DFT results

Q: What does r2SCAN meta-GGA give for Fe9Co6B2 (iron cobalt boride) [I4_1/amd]?
A: The mean atomic volume is 11 Å³ per atom.

Task: estimate the r2SCAN+rVV10 with HSE06 band edges result for tetragonal ZnF2(100) grown on monoclinic Nb2O5(001), coincidence cell 2.
Answer: valence band offset ΔEv (positive if lower in Nb2O5) -1.28 eV and conduction band offset ΔEc (positive if lower in Nb2O5) 0.767 eV

Q: What does r2SCAN+rVV10 give for fcc Pt(100) on a hexagonal YCuO2(11-22) substrate?
A: The shortest nearest-neighbor distance across the interface is 2.07 Å and the interface dipole Δ is 2.12 eV.

Task: estimate the r2SCAN+rVV10 with HSE06 band edges result for a rutile IrO2(110) contact to trigonal MgI2(0001) (remark: this method failed a lab check: a barrier's change between two metals on one substrate).
Answer: ΦBn 2.46 eV and ΦBp 1.67 eV

Task: estimate the r2SCAN+rVV10 result for fcc Pd(111) on a monoclinic MoO2(100) substrate, coincidence cell 3.
Answer: W_sep 1.96 J m-2, shortest nearest-neighbor distance across the interface 2.04 Å and work function of Pd minus that of MoO2 0.965 eV

Task: estimate the r2SCAN+rVV10 with HSE06 band edges result for a PdTe2 contact to ML antimonene (remark: this method failed a lab check: a barrier's change between two contacts, against spectra).
Answer: ΦBn 0.906 eV and ΦBp 0.564 eV

Q: What does r2SCAN meta-GGA give for Ti2Si (titanium silicide) [P6_222]?
A: The G-modulus is 107 GPa and the Young's modulus E is 258 GPa.

Task: estimate the r2SCAN+rVV10 result for cubic CaS(100) on a rhombohedral CsICl2(12-32) substrate, coincidence cell 2.
Answer: W_sep 0.196 J m-2, shortest nearest-neighbor distance across the interface 2.86 Å and interface dipole Δ 0.831 eV

Task: estimate the r2SCAN+rVV10 result for cubic LiBr(100) on an orthorhombic CuSbS2(001) substrate.
Answer: W_sep 0.306 J m-2, shortest nearest-neighbor distance across the interface 2.68 Å and interface dipole Δ 0.0995 eV

Task: estimate the HSE06 + spin-orbit coupling result for Ge0.90625Sn0.09375/Si on Si0.5Ge0.5(110).
Answer: conduction band offset ΔEc (positive if lower in Ge0.90625Sn0.09375) -0.185 eV, valence band offset ΔEv (positive if lower in Si) 1.02 eV, theoretical bandgap of Ge0.90625Sn0.09375 0.135 eV and theoretical bandgap of Si 0.975 eV

Q: What does r2SCAN+rVV10 give for Fm-3m Au(100) on F-43m GaAs(100), fit 3?
A: The shortest nearest-neighbor distance across the interface is 2.57 Å and the interface dipole Δ is -0.676 eV.

Q: What does HSE06 with r2SCAN's spin-orbit shift give for the In2Se3-oct/WSi2N4 vdW heterojunction?
A: The theoretical bandgap of WSi2N4 is 2.73 eV and the theoretical bandgap of In2Se3-oct is 1.50 eV.

Q: What does r2SCAN+rVV10 with HSE06 band edges give for cubic K2O(110) grown on tetragonal SrO2(001)?
A: The valence band offset ΔEv (positive if lower in SrO2) is 1.27 eV and the conduction band offset ΔEc (positive if lower in SrO2) is -0.224 eV.

Q: What does r2SCAN meta-GGA give for Ti2MoB2 (titanium molybdenum boride) [P4/mbm] (partner: Cu(111), face: (0 0 1))?
A: The r2SCAN work of adhesion to Cu(111) is 3.16 J m-2 and the adhesion-to-cohesion ratio for contact with copper (111) at the r²SCAN level is 1.01.

Task: estimate the r2SCAN+rVV10 result for F-43m InAs(110) on Ia-3d Y3Al5O12(110).
Answer: shortest nearest-neighbor distance across the interface 2.13 Å

Task: estimate the r2SCAN+rVV10 with HSE06 band edges result for tetragonal BaZrN2(001) grown on tetragonal BaHfN2(001).
Answer: valence band offset ΔEv (positive if lower in BaHfN2) -0.0329 eV and conduction band offset ΔEc (positive if lower in BaHfN2) -0.192 eV

Q: What does r2SCAN+rVV10 give for β-TeO3?
A: The total magnetic moment per atom is 0.0 μ_B/atom.

Q: What does r2SCAN+rVV10 give for cubic CaF2(110) on a tetragonal Si3Ge(112) [diamond structure (110)] substrate?
A: The W_sep is 0.881 J m-2, the shortest nearest-neighbor distance across the interface is 1.78 Å and the interface dipole Δ is -3.29 eV.

Task: estimate the r2SCAN+rVV10 result for a film of Be(0001) on BeO(10−10) (wurtzite type).
Answer: equilibrium interface separation deq 2.42 Å

Task: estimate the r2SCAN+rVV10 result for trigonal PtS2(0001) on a hexagonal CdS(10-10) substrate.
Answer: W_sep 0.276 J m-2, shortest nearest-neighbor distance across the interface 3.02 Å and interface dipole Δ -0.279 eV

Q: What does r2SCAN meta-GGA give for Cu2Mg11S12 [R-3m]?
A: The mean atomic volume is 17 Å³ per atom.

Q: What does r2SCAN meta-GGA give for Mn2FeB2 [I-4m2]?
A: The calculated density is 6.88 g/cm3, the energy above the convex hull of competing phases is 35 meV per atom, the atomisation energy per atom is 5.04 eV per atom and the density of states at the Fermi level is 0.36 per eV per atom.

Task: estimate the r2SCAN+rVV10 with HSE06 band edges result for tetragonal AlGaAs2(100) [zincblende (110)] grown on cation-ordered rock-salt Li3NbO4(110).
Answer: valence band offset ΔEv (positive if lower in Li3NbO4) 3.38 eV and conduction band offset ΔEc (positive if lower in Li3NbO4) -0.357 eV

Task: estimate the r2SCAN+rVV10 with HSE06 band edges result for cubic AlP(110) grown on trigonal Cs2PtC2(10-10).
Answer: valence band offset ΔEv (positive if lower in Cs2PtC2) -1.92 eV and conduction band offset ΔEc (positive if lower in Cs2PtC2) -1.17 eV

Task: estimate the r2SCAN+rVV10 result for α-Mg3Sb2(0001) on an ε-GaSe(0001) substrate.
Answer: W_sep 0.345 J m-2, shortest nearest-neighbor distance across the interface 2.94 Å and interface dipole Δ -0.901 eV

Q: What does r2SCAN+rVV10 give for cubic TiC(100) on a cubic Fe(100) substrate?
A: The W_sep is 3.16 J m-2, the shortest nearest-neighbor distance across the interface is 1.99 Å and the work function of TiC minus that of Fe is 0.868 eV.

Task: estimate the r2SCAN+rVV10 result for NaCl-type LaBi(100) on a rhombohedral CdCl2(0001) substrate.
Answer: shortest nearest-neighbor distance across the interface 3.35 Å and interface dipole Δ -0.208 eV

Task: estimate the r2SCAN+rVV10 result for a film of Ti(0001) on La2O3(0001) (A-type sesquioxide type).
Answer: equilibrium interface separation deq 1.19 Å

Q: What does HSE06 + spin-orbit coupling give for Si0.15625Ge0.78125Sn0.0625/Si0.8125Ge0.1875 on Si0.75Ge0.25(001)?
A: The conduction band offset ΔEc (positive if lower in Si0.15625Ge0.78125Sn0.0625) is -0.270 eV, the valence band offset ΔEv (positive if lower in Si0.8125Ge0.1875) is 0.782 eV, the theoretical bandgap of Si0.15625Ge0.78125Sn0.0625 is 0.495 eV and the theoretical bandgap of Si0.8125Ge0.1875 is 1.01 eV.

Q: What does HSE06 + spin-orbit coupling give for the InxGa1−xAs (x = 0.3125)/In0.25Al0.75As0.5625P0.4375 interface (substrate: In0.25Al0.75As(001))?
A: The conduction band offset ΔEc (positive if lower in In0.3125Ga0.6875As) is 0.529 eV, the valence band offset ΔEv (positive if lower in In0.25Al0.75As0.5625P0.4375) is 0.532 eV, the theoretical bandgap of In0.3125Ga0.6875As is 0.801 eV and the theoretical bandgap of In0.25Al0.75As0.5625P0.4375 is 1.86 eV.

Task: estimate the r2SCAN meta-GGA result for η-Ni2Ti4O.
Answer: compression modulus 170 GPa

Task: estimate the r2SCAN+rVV10 with HSE06 band edges result for a TaSe2 contact to ML MoS2 (remark: this method failed a lab check: a barrier's change between two contacts, against spectra).
Answer: ΦBn 1.32 eV and ΦBp 0.754 eV